Calculated properties

amorphous SiO2 with 1.4 free OH per nm², one impact of a neutral 25 eV Ar atom, incident along the normal, on a line that passes 1.52 Å from O 3.6 Å below the top and 1.12 Å from O 6.3 Å below the top, slab at 0 K, depths below the host's highest atom, negative above it by r²SCAN molecular dynamics (remark: the total energy wasn't well conserved; one trajectory, not a mean; a learned potential made the glass) → kinetic energy of the projectile (at 1.2 fs) 25.02 eV, kinetic energy of the projectile (at 7.1 fs) 24.98 eV, kinetic energy of the projectile (at 13 fs) 24.89 eV, kinetic energy of the projectile (at 19 fs) 24.74 eV, kinetic energy of the projectile (at 24.9 fs) 24.28 eV, kinetic energy of the projectile (at 31 fs) 22.36 eV
monoclinic HfO2 (P21/c), C on O's site next to S on O's site, charge +2, at a 3-fold site of O, C1 symmetry by PBEsol at r²SCAN's lattice (remark: the structure may be metastable in r2SCAN) → bond length C-O (at the defect) 1.504 Å
H abstraction from BH3* forming BH2* and H* on Ru(0001) functionalized with 2.5 acac per nm², 1.59 nm² cell, acac: acetylacetonate by harmonic transition-state theory on r²SCAN+rVV10//rev-vdW-DF2 (remark: the same calculation in rev-vdW-DF2 missed its lab check on clean surfaces' barriers) → log10 of the forward rate constant in s⁻¹ (200 °C) 8.2, log10 of the forward rate constant in s⁻¹ (300 °C) 9.2, log10 of the forward rate constant in s⁻¹ (400 °C) 9.9, log10 of the backward rate constant in s⁻¹ (300 °C, per site at unit coverages) 13.1
one added water molecule (whole or as two hydroxyls) in amorphous In-Ga-Zn oxide (In:Ga:Zn = 1:3:6), at a site beside a void where it rests at charge 0 as two hydroxyls, with O bonded to Ga at 1.93 Å, Zn at 2.18 Å, In at 2.28 Å, and O bonded to Zn at 2.00 Å, Zn at 2.08 Å, Ga at 2.12 Å, Fermi level at the conduction band minimum, against water vapour by r2SCAN (remark: a learned potential made the glass; not checked against measurements, and a related check on crystals missed; without dispersion; one site in one model) → formation energy (charge 0) -0.95 eV
H-terminated Si(001)-(2×1) except at the reaction site, reaction CH3* + H* → CH4(g) (recombinative desorption) at neighbouring atoms of two dimers in one row (Ge-CH3 and Ge-H), 2.36 nm² surface cell by transition-state theory on r²SCAN+rVV10 (remark: this method missed its lab check on barriers; a state with two lone dangling bonds may have a lower, spin-polarized form) → log10 of the rate constant of crossing the barrier in s⁻¹ (from the start of the path, 400 °C) -5.1, log10 of the rate constant of crossing the barrier in s⁻¹ (from the start of the path, 600 °C) -0.9, log10 of the rate constant of crossing the barrier in s⁻¹ (from the start of the path, 800 °C) 1.7, log10 of the rate constant of crossing the barrier in s⁻¹ (from the start of the path, 1000 °C) 3.6
clean NiAl(110), Mo atom (in C5MoO5; bonded to 5 C, and to 2 Ni and 2 Al of the surface) of reacted Mo(CO)6 (split into C5MoO5 (on Al and Ni) and CO (on Ni)), adsorbed at an areal density of 1.08/nm² by PBEsol ΔSCF on r²SCAN+rVV10 geometries (remark: its lab check passed, but had no case like this; its calibration, in a metal, may not carry over; other products may be lower; less sure for a transition metal in a compound) → core-level Mo 3d5/2 binding energy (from the Fermi level, calibrated to one measured line) 228.20 eV
gaseous WSCl2, name: dichlorosulfidotungsten by ωB97X-D3(BJ) (remark: a ground state's spin is unsure) → Hirshfeld charge on the W atom 0.44 e, Hirshfeld charge on the S atom -0.15 e, Hirshfeld charge on each Cl atom -0.14 e, Hirshfeld spin population on the W atom 1.91, Hirshfeld spin population on the S atom -0.10, Hirshfeld spin population on each Cl atom 0.10
Si dangling bond back-bonded to three C atoms near the Al2O3/4H-SiC(0001) interface, 0.8 Å into the 4H-SiC from interface 1, the Si face, (0001), of 4H-SiC against Al2O3, total charge 0, reaction: Si-H → bare Si + H in a nearby bond by r²SCAN + harmonic transition-state theory (remark: one path at one site in one model; the bonds that change differ from those named; only H's modes are counted, with one too many at the saddle; no tunnelling; the same calculation in HSE06 missed its lab check) → kinetic isotope effect on the forward rate, hydrogen over deuterium (at 125 °C) 0.6, kinetic isotope effect on the forward rate, hydrogen over deuterium (at 400 °C) 0.8, kinetic isotope effect on the reverse rate, hydrogen over deuterium (at 125 °C) 0.9, kinetic isotope effect on the reverse rate, hydrogen over deuterium (at 400 °C) 0.9
aqueous conversion of [Ta(H2NSO3)(OH)4(H2O)] (distorted octahedral, singlet, ligand bound by 1 sulfuryl O) to [Ta(H2NSO3)(OH)4] (octahedral, singlet, ligand bound by 1 amide N and 1 sulfuryl O), balanced by liquid water; ligand, in any protonation state: sulfamate by PBE0-D3(BJ)/SMD//B3LYP-D4 with no outer waters (remark: not checked against measurements) → standard Gibbs energy change at 25 °C 14.5 kJ/mol
diffusion of the Si vacancy in bulk C11b MoSi2 by r2SCAN (remark: not checked against measurements) → migration barrier 0.58 eV
gallium mononitride (#186), hexagonal wurtzite, hydrostatic pressure held at 4 GPa by RPBE → lattice constant a 3.220 Å, lattice constant c 5.243 Å
a-MoO3 with 4.1 OH/nm² (Mo native oxide model), reaction [C2H5O]* + Hf(NMe2)4 → NMe2* + [C2H5O]Hf(NMe2)3 (Hf(NMe2)4 = tetrakis(dimethylamido)hafnium) at a full inhibitor layer of ethanol (bound by EtOH + OH* → C2H5O* + H2O; 3.4 per nm²), less one molecule per cell,, 1.46 nm² supercell by optB88-vdW//r²SCAN+rVV10 (remark: not checked against measurements; a higher saddle may lie on the way; a structure isn't fully relaxed; from a constrained structure, not a true saddle; one patch of a glass that a learned potential made) → activation barrier (from the adsorbed state) 0.42 eV
c-elemental silicon, substitutional Zn next to a H interstitial, charge -1, Cs symmetry, atom: the defect's H, with 1 Si and 1 Zn as neighbours by r2SCAN → bond angle Si-H-Zn 148 degrees
alpha-aluminium oxide, substitutional Zn impurity at the Al site, dopant-favourable growth limit, (Δμ_Zn, Δμ_Al) = (-2.65, -6.62) eV with respect to the elements by r²SCAN with HSE06 band edges (remark: not checked against measurements) → formation energy with Fermi level at valence band top (charge -1) 4.18 eV, formation energy with Fermi level in mid gap 0.12 eV
a single Cu adatom at a B step (with a triangular microfacet) of fcc Co(111) by transition-state theory on RPBE (remark: the same calculation in r2SCAN+rVV10 missed its lab check on barriers) → rate per path of descending the step by a hop (25 °C) 8100 s⁻¹, rate per path of descending the step by a hop (100 °C) 380000 s⁻¹, rate per path of descending the step by a hop (250 °C) 3.1e+07 s⁻¹, rate per path of descending the step by a hop (400 °C) 3.5e+08 s⁻¹
amorphous Ga2O3 (a-Ga2O3), Ga atom (bonded to 4 O; 2.57 Å from the defect) at interstitial H (charge -1; as a hydroxyl; nearest metals Ga at 2.5 Å, Ga at 2.6 Å, Ga at 2.6 Å, Ga at 2.7 Å and Ga at 3.0 Å) by r2SCAN (remark: not checked against measurements; a learned potential made the glass; metals trap two of the electrons, and in HSE06 such forms are almost never as stable as charge +1; without the cell's charged background, about 0.2 eV higher per unit of positive charge; with the core hole its sign may differ) → initial-state Ga 1s binding-energy shift (relative to its element's mean in the defect-free film) -0.02 eV, initial-state Ga 1s binding-energy shift (relative to the same atom without the defect) -0.28 eV
single Mo adatom at a close-packed step of W(110) by PBEsol (remark: the same calculation in r2SCAN+rVV10 missed its lab check on barriers) → hopping barrier on the upper terrace 0.862 eV, hopping barrier along the step's foot 0.775 eV, barrier for descending the step by a hop, from its upper edge 1.983 eV, Ehrlich-Schwoebel barrier by a hop (descent saddle less terrace saddle) 1.570 eV, barrier for descending the step by exchange, from its upper edge 1.255 eV, Ehrlich-Schwoebel barrier by exchange (descent saddle less terrace saddle) 0.843 eV
gaseous Zr(SiH3)4, name: tetrakis(silyl)zirconium by ωB97M-V//ωB97X-D3(BJ) (remark: not checked against measurements) → vertical ionization energy 8.96 eV, adiabatic ionization energy (the cation is rearranged) 6.24 eV, vertical electron affinity 2.27 eV, adiabatic electron affinity 2.63 eV, anion vertical detachment energy 2.81 eV
dissociation of [Pt(OH)3(H2O)]⁻ into [Pt(OH)4]²⁻ and H⁺ in water by ωB97M-V/SMD//B3LYP-D4 with no outer waters and a literature proton hydration energy (remark: this method missed its lab check; the method's mean absolute error on like measurements is 4.1 log units) → pKa at 25 °C 10.7, standard Gibbs energy of reaction at 25 °C 61.1 kJ/mol
self-standing TiO2(100) film of 6 cationic layers derived from the bulk brookite structure, indexed with a = 9.2 Å, b = 5.4 Å, c = 5.1 Å, no adsorbates by r²SCAN on r²SCAN+rVV10 geometries (remark: not checked against measurements; these methods wrongly put other TiO2 phases below rutile) → energy relative to the bulk rutile (P42/mnm) phase 305.6 meV per cation, energy of the crystal that it was cut from relative to the bulk rutile (P42/mnm) phase -28.7 meV per cation
heavily Te-doped 4H-SiC (P6_3mc) with 6.25% substitution on the Si sublattice (3.0×10²¹ cm⁻³), neutral dopants periodically arranged on quasi-cubic sites (4 C neighbors, C_s symmetry), undoped lattice constants from r2SCAN, SOC omitted by TASK on r²SCAN geometries (remark: not checked against measurements; its carriers are neither clearly free nor bound) → theoretical mean energy of the Te p level in the gap (above the valence band edge) 2.34 eV, theoretical bottom of the Te p level in the gap (above the valence band edge) 1.57 eV, theoretical top of the Te p level in the gap (above the valence band edge) 2.83 eV, filling of the Te p level in the gap 92 %, share on Te of the Te p level in the gap 35 %
tetragonal (P42/nmc) ZrO2 with Al on 6.25% of the cation sites, Sc on 6.25% of the cation sites and compensating vacancies on 3.12% of the O sites, stress-free, one quasi-random Zr28Al2Sc2O62 cell by r²SCAN+rVV10 (remark: the tetragonal cell is distorted, and is tetragonal only on average) → mean Born effective charge of Al 3.16 e, mean Born effective charge of Zr 5.34 e, mean Born effective charge of Sc 3.92 e, mean Born effective charge of O -2.64 e
gas-phase reaction RuCp2 + HF → RuCpF + CpH by PBE0-D3(BJ) → magnitude of the transition state's imaginary frequency 1001 cm-1, F-H distance in the transition state (breaking bond) 1.199 Å, Ru-C distance in the transition state (breaking bond) 2.904 Å, C-H distance in the transition state (forming bond) 1.328 Å, Ru-F distance in the transition state (forming bond) 2.130 Å
isolated neutral He–N atom pair, lowest-lying state found, measured from the free-atom dissociation limit by scalar-relativistic CCSD(T) (remark: not checked against measurements) → interaction energy (1.2 Å apart) 3.802 eV, interaction energy (1.3 Å apart) 3.442 eV, interaction energy (1.4 Å apart) 2.448 eV, interaction energy (1.5 Å apart) 1.726 eV, interaction energy (1.6 Å apart) 1.207 eV, interaction energy (1.8 Å apart) 0.577 eV